First-principles data

[optB88-vdW//rev-vdW-DF2] the reaction cyclo[C(CO)CHCHCHCH]* + O* → cyclo[C(CO)CCHCHCH]* + OH* on Pt(111) (remark: not checked against measurements): surface reaction energy ΔE, each adsorbate in its own cell = 0.62 eV